Computed values

crystal	space group	case	functional	remark	highest phonon wavenumber at q = 0 (without LO–TO splitting) [cm^-1]
GaSbAs₂	R3̄m, no. 166	on the lattice of GaAlAs2	DFT-r2SCAN	without LO-TO splitting	214
Zn₃Mg₃Se₅Te	P3m1, no. 156	-	PET-OMAD-S (machine-learned potential)	without LO-TO splitting	331
LiThNSe	R3̄m, no. 166	+4.5% shear strain between [11-20] and [1-100]	DFT-HSE06	without LO-TO splitting	579
rhombohedral MoB₂	-	at 2.5 GPa	DFT-PBEsol	without LO-TO splitting	938
B2 PdCu	-	at 12 GPa	DFT-r2SCAN	without LO-TO splitting	243
CdGe4Te5	I4/mmm	on the lattice of CdSn4Te5	PET-OMat-S (machine-learned potential)	without LO-TO splitting	155
NbCoGa2	P4/mmm	-	PET-OMat-S (machine-learned potential)	without LO-TO splitting	240
RbNaTeCl6	P312	-	DFT-PBEsol	without LO-TO splitting	275